DFT results

## monoclinic sodium hexafluorovanadate(III) (Na3VF6) in P21/c
r²SCAN+U results
total magnetic moment per atom: 0.20 μB/atom